Rb2BaPa2S7 in I4/mmm, tetragonal
functional: r2SCAN+rVV10
theoretical least direct gap with spin-orbit coupling: 1.45 eV

GdIrCu in Imma, orthorhombic
functional: r2SCAN
nearest neighbours (Cu–Cu): 2.48 Å
nearest neighbours (Ir–Cu): 2.64 Å
nearest neighbours (Gd–Ir): 2.99 Å

FrAgNpSe3 in Cmcm, orthorhombic
functional: r2SCAN+rVV10
volume: 30.6 Å³/atom

Ba6Sn2Ge in P-62m, hexagonal
functional: r2SCAN
states at the Fermi level per eV per atom of its element (Ba 5d): 0.017
states at the Fermi level per eV per atom of its element (Sn 5s): 0.00
states at the Fermi level per eV per atom of its element (Sn 5p): 0.033
states at the Fermi level per eV per atom of its element (Ge 4s): 0.005
states at the Fermi level per eV per atom of its element (Ge 4p): 0.011

Mn2SnSe4 in Pnma
functional: r2SCAN+rVV10
formation energy: -0.69 eV/atom

Cr2ZrSe4 in C2/m
functional: r2SCAN
site moments (Cr): 3.31 μB
site moments (Zr): 0.35 μB

Th3Pt4Al4 in Immm, orthorhombic
functional: r2SCAN
nearest neighbours (Pt–Al): 2.60 Å
nearest neighbours (Th–Pt): 2.98 Å

Zr2Co3Al in P63/mmc, hexagonal
functional: r2SCAN
reflectance (450 nm): 60 %
reflectance (550 nm): 61 %
reflectance (633 nm): 60 %
reflectance (650 nm): 61 %

Ti2WFe in P4/mmm, tetragonal
functional: r2SCAN
colour CIELAB (L*): 77
colour CIELAB (a*): 2
colour CIELAB (b*): 1
colour CIELAB (C*): 2

EuNb2V2O11 in R-3m, rhombohedral
functional: r2SCAN
nearest neighbours (V–O): 1.63 Å
nearest neighbours (Nb–O): 1.89 Å
nearest neighbours (Eu–O): 2.55 Å

Ag2Au9Al4 in P-3m1, trigonal
functional: r2SCAN
formation energy: -0.20 eV/atom

YMg2Pd4Zn in R-3m
functional: r2SCAN
field gradient Vzz (Y): -1.08 ×10²¹ V/m²
field gradient's asymmetry (Y): 0.00
field gradient Vzz (Mg): 0.87 ×10²¹ V/m²
field gradient's asymmetry (Mg): 0.00
quadrupole coupling size (Mg): 4.20 MHz
highest NQR line (Mg): 1.26 MHz

CaPtNpO6 in P-31c, trigonal
functional: r2SCAN
magnetisation: 0.094 T

Ba3ZrF10 in Cmcm, orthorhombic
functional: r2SCAN
hole mass (along c): 8.5 m_e
hole mass (along a): 17 m_e
hole mass (along b): 31 m_e

LiH2I in Cmcm, orthorhombic
functional: r2SCAN+rVV10 shifted to the HSE06 gap
refractive index at 589 nm (along a): 1.77
refractive index at 589 nm (along b): 1.73
refractive index at 589 nm (along c): 1.80

lithium manganese orthosilicate in Pnma, orthorhombic
functional: r2SCAN+U
mean Bader basin volume (Li): 3.0 Å³
mean Bader basin volume (Mn): 11.9 Å³
mean Bader basin volume (Si): 2.8 Å³
mean Bader basin volume (O): 16.0 Å³